Computed values

compound & symmetry & observed & theory & remark & result \\
\hline
KNi5Sb2 & R-3m & - & r²SCAN+rVV10 & the magnetic order is undecided & total magnetic moment per atom 0.11 μB/atom \\
TiCuSiH & P4/nmm & - & DFT-r2SCAN & - & volume 10.6 Å^3/atom \\
LaCrIrO₆ & #149 & - & r²SCAN+U & - & volume 13.1 Å^3/atom \\
B2 PdAl (211) surface & - & - & DFT-r2SCAN & - & surface energy 1.57 J/m^2 \\
Tl₃NbS₄ & #217 & - & r²SCAN+rVV10 & - & volume 27.8 Å^3/atom \\
Cs₂AlH₂(BH₄) & #63 & - & DFT-r2SCAN & - & density ρ 2.60 g/cm^3; decomposition energy ΔEd (compound minus competing phases) 15 meV/atom; E_coh 2.88 eV per atom \\
MnTaWO6 & P42nm & - & DFT-PBE & - & total magnetic moment per atom 0.00 μB/atom \\
spinel ZnSc₂Se₄ & - & - & DD-r²SCANH with spin-orbit coupling & - & Eg^dir − Eg (DD-r2SCANH) 0.00 eV \\
EuGd₂TlN & #123 & - & DFT-r2SCAN & - & density ρ 9.47 g/cm^3; E_coh 4.37 eV per atom; density of states at the Fermi level 0.52 per eV per atom \\
LiCrTc₂O₆ & #146 & - & DFT-r2SCAN & - & volume 10.2 Å^3/atom \\
FeIr & #141 & - & DFT-r2SCAN & - & total magnetic moment per atom 0.00 μB/atom \\
Cs₂AgReCl₆ & #225 & - & DFT-r2SCAN & - & enthalpy of formation -1.34 eV per atom \\
rock-salt LaTe & Fm-3m & formation enthalpy -279.2 kJ/mol (298 K, Knudsen effusion mass spectrometry) & DFT-r2SCAN & - & enthalpy of formation -1.84 eV per atom \\
AgAlAsCl7 & P63mc & - & DFT-r2SCAN & - & enthalpy of formation -1.16 eV per atom \\
CrMoF₆ & #225 & - & DFT-r2SCAN & - & shear modulus of elasticity 45 GPa; modulus of elasticity in tension 120 GPa \\
NH₄MnCl₃ & #215 & - & r²SCAN+rVV10 & - & total magnetic moment per atom 0.00 μB/atom \\